Computed values

MnFe3Pd12 (space group P4/mmm) | r2SCAN | μ$_{0M}$: 0.92 T | Fermi-level spin polarization: -45 %